Mn2Sb2O7 (manganese pyroantimonate) [Fd-3m, cubic], N_O defect (4-fold site), 1 in every 28 substituted by r²SCAN (remark: not the ground state) -> substitution energy E_sub 4.37 eV
KRuO4 [I41/a], (100) surface, 8.5 Å film by PBEsol+DMFT -> largest local d moment surviving at long times in the paramagnet 0.945 μB, max. d-shell μ_inst 1.814 μB
La7Ac [Fm-3m, cubic] by r²SCAN -> formation enthalpy 0.01 eV per atom
CrTiWN3 [P3m1], neutral O interstitial, 24-atom cell by r²SCAN (remark: doubtful: the cells may be in different spin or electronic states, so their differences needn't come from the stated change) -> density of electronic states g(E) within roughly 0.4 eV on either side of the Fermi level 0.281 states/eV per atom, net spin magnetization integrated over the cell 3.898 μB
rock-salt gallium phosphide [Fm-3m, cubic], (001) slab, t_film = 10.2 Å by r²SCAN -> density of electronic states g(E) within roughly 0.2 eV on either side of the Fermi level 0.470 states/eV per atom
Nb2Te [C2/m] by HSE06 -> density of electronic states g(E) within roughly 0.4 eV on either side of the Fermi level 0.471 states/eV per atom
Mg2YAg [F-43m, cubic] by r²SCAN -> density of electronic states g(E) within roughly 0.2 eV on either side of the Fermi level 0.535 states/eV per atom, mean Fermi speed 4.655 10⁵ m/s
InAlSe2 [C2/c, monoclinic], (001) slab, t_film = 12.3 Å by TASK -> theoretical smallest valence-to-conduction band gap at the same k-point 2.353 eV
CdHgS2 [R-3m, rhombohedral] by HSEsol -> theoretical bandgap 1.54 eV
Cd2Zn6S5Te3 [P3m1, trigonal], neutral S_Te defect (site 1 of 3), supercell of 48 atoms by HSE06 -> theoretical largest gap near E_F 0.541 eV, theoretical energy of the lowest unoccupied state relative to the highest occupied state 0.541 eV
Zr10NiSnSb4 [C2, monoclinic], neutral Sn_Zr defect (6-fold site), supercell of 32 atoms by r2SCAN+rVV10 -> density of electronic states g(E) within roughly 0.4 eV on either side of the Fermi level 0.769 states/eV per atom
YAgSTe [P21, monoclinic] by PBEsol -> electron effective mass m* 0.40 m₀
La4Bi3Te [I4/mmm, tetragonal], Pb_Bi defect (site 2 of 2), x_Pb = 16.7% by PBEsol -> density of electronic states g(E) within roughly 0.4 eV on either side of the Fermi level 0.313 states/eV per atom
SrMnNiAs2 [I-4m2, tetragonal], (100) slab, t_film = 8.0 Å by PBEsol -> ⟨d_NN⟩ 2.481 Å, slab thickness between the outermost nuclei 6.471 Å, closest atom–atom distance 2.269 Å
Ti4Fe [I4/m], (100) surface, 14.1 Å film by r2SCAN+rVV10 -> density of electronic states g(E) within roughly 0.2 eV on either side of the Fermi level 1.090 states/eV per atom
ZrCrGe [P31m, trigonal], neutral Zr_Cr defect, supercell of 27 atoms by HSE06 -> density of electronic states g(E) within roughly 0.4 eV on either side of the Fermi level 0.437 states/eV per atom, spin polarization around the Fermi energy -25.14 %, net spin magnetization integrated over the cell 18.76 μB, highest spin magnetic moment among all atomic sites 3.302 μB
BaZn2Al5 [Immm, orthorhombic], (100) slab, t_film = 10.6 Å by PBEsol -> density of electronic states g(E) within roughly 0.2 eV on either side of the Fermi level 0.339 states/eV per atom
Ca2CdSb2 [Pnma], (110) surface, 7.7 Å film by r2SCAN+rVV10 -> electron affinity χ 3.40 eV
AgTeSe4 [P2/c, monoclinic] by PBEsol -> lattice constant a 4.883 Å, cell length b 7.855 Å, unit cell dimension c 8.783 Å, D_calc 5.778 g/cm³, ⟨d_NN⟩ 2.534 Å, β (conventional cell) 109.8 deg
ZnBi2O4 [C2/m], (010) surface, 5.1 Å film by HSE06 -> surface formation energy 0.65 J m-2
HfNbTi3C5 [I4mm, tetragonal] by PBEsol (remark: without LO-TO splitting) -> highest phonon wavenumber at q = 0 (without LO–TO splitting) 680 cm-1
La5YSb6 [C2/m, monoclinic], (010) slab, t_film = 6.8 Å by HSE06 -> work function φ 3.60 eV
UPdSn [P63/mmc, hexagonal], neutral V_Sn defect, 36-site supercell, all Δμ = 0 relative to the elemental phases by MACE-MPA-0 (machine-learned potential) -> defect formation enthalpy ΔH_f 2.25 eV
CmCl3 [P63/m, hexagonal], (0001) slab, t_film = 10.3 Å by HISS -> electron affinity χ 2.47 eV